PBE0-D3(BJ)//ωB97X-D3(BJ) gives the gas-phase ligand exchange Ni(tmeda)Cl2 + Al(CH3)3 → Ni(tmeda)(CH3)Cl + Al(CH3)2Cl (tmeda: tetramethylethylenediamine) (remark: not checked against measurements; a ground state's spin is unsure) an enthalpy of reaction at 298 K of 27.5 kJ/mol.

PW6B95-D3(BJ)//ωB97X-D3(BJ) predicts that the gas-phase ligand exchange AlF3 + Ga(CH3)3 → Al(CH3)F2 + Ga(CH3)2F (remark: not checked against measurements) has an enthalpy of reaction at 298 K of 28.0 kJ/mol.

PW6B95-D3(BJ)//ωB97X-D3(BJ) predicts that gas-phase protolytic ligand exchange between WF6 and CH3C(O)OH forming W(CH3C(O)O)F5 and HF (remark: the same calculation in ωB97M-V missed its lab check on transition metals' reaction enthalpies) has an enthalpy of reaction at 298 K of 34.7 kJ/mol.

PBE0-D3(BJ)//ωB97X-D3(BJ) (ωB97X-V for some structures) gives the gas-phase oxidative addition of N2H4 to Ni(CO)3 to form Ni(NH2)2(CO)3 (remark: the same calculation in ωB97M-V missed its lab check on transition metals' reaction enthalpies; a species has a lower, rearranged form; a species is a high-lying triplet, not what would really form) an enthalpy of reaction at 298 K of 112.7 kJ/mol.

PBE0-D3(BJ)//ωB97X-D3(BJ) predicts that the exchange reaction NbF5(g) + BBr3(g) → NbBrF4(g) + BBr2F(g) (remark: not checked against measurements) has an enthalpy of reaction at 298 K of -38.7 kJ/mol.

ωB97M-V//PBE0-D3(BJ) predicts that the gas-phase reaction cyclo[C(CHCHO)CHCHCHCH] → cyclo[C(CHCO)CHCHCHCH] + H has a reaction enthalpy at 298 K of 302.3 kJ/mol.

r2SCAN-D4//ωB97X-D3(BJ) gives the gas-phase protolysis SiBr4 + PH3 → PH2SiBr3 + HBr an enthalpy of reaction at 298 K of 52.2 kJ/mol.

r2SCAN-D4//ωB97X-D3(BJ) gives the gas-phase protolysis MoH(NH2)Cp2 + NH3 → Mo(NH2)2Cp2 + H2 (remark: the same calculation in ωB97M-V missed its lab check on transition metals' reaction enthalpies) an enthalpy of reaction at 298 K of 48.0 kJ/mol.

ωB97M-V//ωB97X-D3(BJ) predicts that the gas-phase ligand exchange Hf(N(CH3)2)3Cp + SiH2Cl2 → Hf(N(CH3)2)2CpCl + SiH2ClN(CH3)2 (remark: not checked against measurements) has an enthalpy of reaction at 298 K of -94.4 kJ/mol, a ΔG_rxn (100 °C, 1 bar) of -96.0 kJ/mol, a ΔG_rxn (200 °C, 1 bar) of -96.5 kJ/mol, a ΔG_rxn (300 °C, 1 bar) of -96.9 kJ/mol and a ΔG_rxn (400 °C, 1 bar) of -97.3 kJ/mol.

PBE0-D3(BJ)//ωB97X-D3(BJ) predicts that the gas-phase oxidative addition of CH3OH to IrCl3 to form IrH(CH3O)Cl3 (remark: the same calculation in ωB97M-V missed its lab check on transition metals' reaction enthalpies; strong spin-orbit coupling is left out) has an enthalpy of reaction at 298 K of -34.9 kJ/mol.